Simulation summary

NPtScTi2 (I4/mcm, tetragonal) | HSE06 | calculated electronic band gap: 0.00 eV
RbKPdC2 (P3m1) | r²SCAN | calculated smallest direct gap: 1.635 eV
In2TiY2 (Immm, orthorhombic), fixed Y2ScIn2 cell | PBEsol+DMFT | calculated electronic band gap: 0.00 eV
C3GeSi4 (Pmm2, orthorhombic), (001) biaxial strain, ε = -1% | r²SCAN | lowest zone-centre optic mode frequency (negative when imaginary): 147.9 cm⁻¹